Calculated properties

DFT (r2SCAN) run on Hf2Ti4C3S3 (C2/c) finished: Hf-site Vzz = -1.80 ×10²¹ V/m², ηQ(Hf) = 0.58, absolute value of the nuclear quadrupole coupling constant of hafnium = 147 MHz, frequency of the uppermost Hf NQR line = 30.3 MHz
DFT (r2SCAN) run on hexagonal TiPdP (P-62m) finished: Ti-site Vzz = -2.53 ×10²¹ V/m², ηQ(Ti) = 0.46, absolute value of the nuclear quadrupole coupling constant of titanium = 15.1 MHz, frequency of the uppermost Ti NQR line = 3.17 MHz
DFT (r2SCAN) run on Ca2Pt4Ge3As (P-4m2) finished: Ca-site Vzz = -0.52 ×10²¹ V/m², ηQ(Ca) = 0.85, absolute value of the nuclear quadrupole coupling constant of calcium = 0.513 MHz, frequency of the uppermost Ca NQR line = 0.101 MHz, As-site Vzz = -7.75 ×10²¹ V/m², ηQ(As) = 0.00
DFT (r2SCAN) run on orthorhombic Ti3CP (Cmcm) finished: C-site Vzz = -0.49 ×10²¹ V/m², ηQ(C) = 0.57, P-site Vzz = -2.03 ×10²¹ V/m², ηQ(P) = 0.04
DFT (r2SCAN) run on tetragonal Zn2OSe (I-42d) finished: Zn-site Vzz = -3.87 ×10²¹ V/m², ηQ(Zn) = 0.38, absolute value of the nuclear quadrupole coupling constant of zinc = 11.4 MHz, frequency of the uppermost Zn NQR line = 3.34 MHz, O-site Vzz = 2.66 ×10²¹ V/m², ηQ(O) = 0.00
r²SCAN+rVV10 run on rhombohedral Cs2NaBiCl6 (R-3) finished: Cl-site Vzz = 8.74 ×10²¹ V/m², ηQ(Cl) = 0.01, absolute value of the nuclear quadrupole coupling constant of chlorine = 17.3 MHz, frequency of the uppermost Cl NQR line = 8.64 MHz
r²SCAN+U run on monoclinic Cr2P5O16 (P2/c) finished: Cr-site Vzz = -3.17 ×10²¹ V/m², ηQ(Cr) = 0.68, absolute value of the nuclear quadrupole coupling constant of chromium = 11.5 MHz, frequency of the uppermost Cr NQR line = 6.18 MHz
DFT (r2SCAN) run on Ce4CO3 (R-3m) finished: C-site Vzz = 0.08 ×10²¹ V/m², ηQ(C) = 0.39